Calculated properties

At the DD-RSH-CAM level, GeSiO3 [No. 13] shows a calculated bandgap of 5.66 eV.
According to hybrid DFT (HSE06), ZnInGaSe2Te2 [No. 5] has a calculated bandgap of 1.71 eV.
At the hybrid DFT (HSE06) level, Ir3Pt2Al5 [No. 123] (-1% isotropic strain within the (001) plane) shows a calculated bandgap of 0.00 eV.
According to hybrid DFT (HSE06), monoclinic fergusonite lutetium orthoniobate (+4.5% isotropic strain within the (001) plane) has a calculated bandgap of 5.40 eV.
According to evGW@r2SCAN, Ba3W2O9 [No. 166] has a calculated bandgap of 4.96 eV.
According to TPSS, cubic barium titanium oxide [No. 221] has a calculated bandgap of 2.00 eV. As measured, BaTiO3 (Pm-3m) has a band gap of 3.41 eV (thermal gap from high-temperature equilibrium conductivity (above 600 C), conductivity minimum vs PO2).
According to PBE0, ordered RbSr0.5Ca0.5As0.5P0.5 [No. 6] (under uniaxial strain of +3% in the [100] direction) has a calculated bandgap of 2.45 eV.
According to hybrid DFT (HSE06), Y3PdIn5 [No. 189] has a calculated bandgap of 0.00 eV.
At the DFT (r2SCAN) level, PdAu5Ag4 [No. 65] shows a calculated bandgap of 0.00 eV.
According to SCAN, LaTlInSbSe4 [No. 10] has a calculated bandgap of 0.20 eV.
According to hybrid DFT (HSE06), CoAu2Sn2 [No. 156] has a calculated bandgap of 0.00 eV.
At the GFN1-xTB (tight binding) level, SnSi4C3Ge2 [Imm2] (+1% biaxial strain in the (100) plane, other dimensions held) shows a calculated bandgap of 0.00 eV.
At the DFT-PBEsol level, TaCr2C2 [No. 166] shows a calculated bandgap of 0.00 eV.
According to MS2, HfWNbC3 [No. 156] (fixed TiWNbC3 cell) has a calculated bandgap of 0.00 eV.
At the hybrid DFT (HSE06) level, barium ferroniobate [No. 225] (remark: not the ground state) shows a calculated bandgap of 2.67 eV.
According to QSGW, ordered AlSe0.5S0.5 [No. 10] has a calculated bandgap of 3.13 eV.
According to HISS, Li4H16As3PC4O12 [No. 1] has a calculated bandgap of 7.56 eV.
According to HSE06+D3(BJ), C14H14Cl2N2OZn [No. 2] (pressure: 3 GPa) has a calculated bandgap of 2.61 eV.
At the vdW-DF-cx level, IrCoPbO6 [No. 149] shows a calculated bandgap of 0.00 eV.
According to DFT (r2SCAN), Ca4SnTe5 [No. 139] (pressure: 4.5 GPa) has a calculated bandgap of 0.71 eV.
According to optB86b-vdW, LaZnAl2Si [No. 107] has a calculated bandgap of 0.00 eV.
At the DD-RSH-CAM level, Cd2MgWO6 [No. 14] shows a calculated bandgap of 4.72 eV.
According to evGW0@r2SCAN, C6H16O14 [No. 2] (pressure: 2 GPa) has a calculated bandgap of 8.31 eV.
At the DFT (LDA) level, IrAu3 [No. 221] shows a calculated bandgap of 0.00 eV.
According to hybrid DFT (HSE06), Mg4Rh8Al3Si [No. 221] has a calculated bandgap of 0.00 eV.
At the HSE12 level, Ni2CuSe6 [No. 12] (under uniaxial strain of -2% in the [010] direction) shows a calculated bandgap of 0.00 eV.
According to HSE06+D3(BJ), C16H10ZnN4S4 [C2] (+2% biaxial strain in the (010) plane) has a calculated bandgap of 3.58 eV.
At the hybrid DFT (HSE06) level, Mg2CoSn [No. 194] (+0.5% isotropic strain within the (0001) plane) shows a calculated bandgap of 0.00 eV.
At the rSCAN level, potarite (PdHg) [No. 123] (under +1.5% shear between [100] and [001]) shows a calculated bandgap of 0.00 eV.
According to DFT (r2SCAN), La2PdAl [P4/mmm] (remark: doubtful: it relaxed to a cell whose proportions differ from the given one's by over 8%) has a calculated bandgap of 0.00 eV.
At the DFT (r2SCAN) level, NbPd2 [Immm] shows a calculated bandgap of 0.00 eV.
At the PBEsol+DMFT level, IrCo3 [Pm-3m] shows a calculated bandgap of 0.00 eV.